DFT results

r2SCAN meta-GGA gives W_Al in Al2Cu in I4/mcm (θ phase structure, 96-site supercell) a nearest W–Al separation of 2.56 angstrom, a distance of the tungsten atom from its nominal lattice position of 0.30 angstrom, a W coordination number (CN) of 11, a V_rel of -2.4 Å³, a lowest eigenvalue of the elastic dipole tensor of -2.2 eV and a second-highest elastic dipole eigenvalue of -1.7 eV.